DFT results

Mg₂NaAlTe₄ [I-42m, No. 121] / MACE-MPA-0 (machine-learned potential) / lowest ω_opt(Γ) (< 0 if imaginary) 43.28 cm-1
Pd₅Ag₂Se [I4mm, No. 107], at the lattice parameters of Pd₅Ag₂Te / optB86b-vdW / electronic DOS in a window of about ±0.2 eV centered on the Fermi energy 0.572 states/eV per atom
SrBi2S4 [Cmcm] / r2SCAN+D3(BJ) (remark: doubtful) / reciprocal of the direction-averaged inverse hole effective mass 0.381 mₑ
C3H20N4S10 [Fmm2], at 1 GPa / r2SCAN+D3(BJ) / theoretical energy band gap 1.75 eV
ZrSeTe [P-1, No. 2], at the lattice parameters of ReSeTe / DFT (LDA) / electronic DOS in a window of about ±0.4 eV centered on the Fermi energy 0.415 states/eV per atom
Au₃TaSe₄ [Ima2, No. 46] / PET-OMat-S (machine-learned potential) / maximum phonon frequency at Γ (simulation cell) 244.7 cm-1 / ΔE relative to the P-43m configuration 156.7 meV per atom
C₁₀H₆O₂ [P-1, No. 2] / r2SCAN+D3(BJ) / theoretical energy band gap 3.02 eV
Ir₄In₃Sn₃ [P2/m, No. 10] / PET-MAD-S 1.6 (machine-learned potential) / atomic volume 19.5 Å^3/atom
BaAlBr6 [Fm-3m], at 6 GPa / MS-B86bl / electronic DOS in a window of about ±0.2 eV centered on the Fermi energy 1.038 states/eV per atom
SrMg₂As₂O₈ [R-3, No. 148] / DFT (r2SCAN) / atomic volume 12.1 Å^3/atom
SrCr2O5 [P21/m], on the lattice of SrV2O5 / MACE-MPA-0 (machine-learned potential) / G_Hill 17.61 GPa / modulus of elasticity (Hill average) 43.85 GPa / Voigt-Reuss-Hill Poisson ratio ν_VRH 0.245 / speed of sound (longitudinal, polycrystalline) 3.648 km/s / shear sound speed (polycrystalline) 2.121 km/s / θD from the mean sound velocity 288.0 K
Ti₃Au [Pm-3n, No. 223], at the lattice parameters of Zr₃Au / DFT (PBEsol) / electronic DOS in a window of about ±0.2 eV centered on the Fermi energy 1.399 states/eV per atom